Simulation summary

harmonic transition-state theory on RPBE//rev-vdW-DF2 predicts that the reaction CF* → C* + F* on Ru(0001) precovered with 5.9 N per nm² (1.02 nm² cell) has a log10 k_fwd (s⁻¹) at 200 °C of -4.9, a log10 k_fwd (s⁻¹) at 300 °C of -1.8, a log10 k_fwd (s⁻¹) at 400 °C of 0.4 and a log10 of the site-normalized backward rate constant in s⁻¹ at unit coverages, 300 °C of 3.0.
harmonic transition-state theory on optB88-vdW//rev-vdW-DF2 predicts that the reaction Ir(EtCp)(cod)* → Ir(cyclo[CCH2CH2CHCHCH2CH2CH])(EtCp)* + H* on Ir(211) precovered with 7.7 CO per nm² (1.82 nm² cell, cod: 1,5-cyclooctadiene) (remark: the same calculation in rev-vdW-DF2 missed its lab check on clean surfaces' barriers; the barrier may be too high, as the path starts above the reactants' lowest state; may be too fast, as any rise to the separated fragments isn't counted) has a log10 k_fwd (s⁻¹) at 200 °C of -5.5, a log10 k_fwd (s⁻¹) at 300 °C of -2.3 and a log10 k_fwd (s⁻¹) at 400 °C of -0.1.
harmonic transition-state theory on rev-vdW-DF2 predicts that Rh(CH2CHCH)(CO)2(ads) → Rh(CO)2(ads) + CH2CHCH(ads) on Rh(100) (remark: this method missed its lab check on barriers) has a log10 k_fwd (s⁻¹) at 200 °C of 11.0, a log10 k_fwd (s⁻¹) at 300 °C of 11.3, a log10 k_fwd (s⁻¹) at 400 °C of 11.6 and a log10 of the site-normalized backward rate constant in s⁻¹ at unit coverages, 300 °C of 8.9.